DFT results

With HSE06 hybrid DFT, we obtain for a neutral Ta vacancy (site 3 of 3) in Ta7Nb9 [Pm-3m] (32-atom cell, Nb-rich) (remark: doubtful: it includes the strain energy of another functional's geometry) a defect formation energy of 2.39 eV.